Calculated properties

* TiAs in P-6m2, No. 187, (0001) biaxial strain, ε = -3%: DFT (PBEsol) lowest zone-centre optic mode frequency (negative when imaginary) 252.6 cm-1
* scheelite-type LuVO4 in I4_1/a, No. 88: r2SCAN meta-GGA crystallographic density Dx 7.094 g/cm³, average distance from each atom to its closest neighbor 1.820 Å, a 4.970 Å, cell length c 10.99 Å, Lu-site bond length averaged over the 8 nearest neighbours 2.319 Å; vs measured: LuVO4 (zircon-type, I41/amd): density = 6.266 g/cm³ (single crystal, 296 K, X-ray density, single-crystal X-ray diffraction)
* CsKNaLuF6 in I-4, No. 82: SevenNet-0+D3(BJ) (machine-learned potential) (remark: doubtful: the cell and its end members may not have kept one structure) energy of mixing ΔE_mix (reference states: K2NaLuF6 and Cs2NaLuF6, both in space group I4/m) 9.798 meV/atom
* Cd2Si2PSb3 in C2: WC mean atomic volume 27 Å^3/atom
* ordered BaSe0.8Te0.2 in I4/m, No. 87: DFT-LDA theoretical minimum vertical band gap 1.830 eV
* BeZn3Te4 in P-4m2: r2SCAN+D3(BJ) static εr 10
* ordered Cd0.6Zn0.4Te in Imm2, No. 44: DFT-LDA E_form -0.4 eV/atom
* Ba3CdO4 in Cmmm, No. 65: DFT (PBEsol) compression modulus 63 GPa
* Cs4BaSr3Bi4 in I-42m, No. 121, (001) biaxial strain, ε = -0.8%: TASK theoretical band gap 2.6 eV
* AgHfVO5 in C2/c, No. 15: MACE-MPA-0+D3(BJ) (machine-learned potential) (remark: doubtful: it relaxed to a cell whose proportions differ from the given one's by over 8%) lowest zone-centre optic mode frequency (negative when imaginary) -69.77 cm-1
* Ca3La3Rh3PdPt2 in C2, No. 5: HSE06 hybrid DFT E_form -0.9 eV/atom
* ZrPd3Au2 in Cmmm, No. 65, (001) biaxial strain, ε = +2%: EAM (force field) lowest zone-centre optic mode frequency (negative when imaginary) 65.95 cm-1